Simulation summary

Task: estimate the DD-RSH-CAM result for Mo on Ti's site in rhombohedral BaTiO3 (R3m).
Answer: nearest-neighbour Mo–O distance, charge state +2 1.82 Å, displacement of Mo from the lattice site in charge state +2 0.16 Å, nearest-neighbour Mo–O distance, charge state +1 1.84 Å, displacement of Mo from the lattice site in charge state +1 0.15 Å, nearest-neighbour Mo–O distance, charge state 0 1.95 Å and displacement of Mo from the lattice site in charge state 0 0.14 Å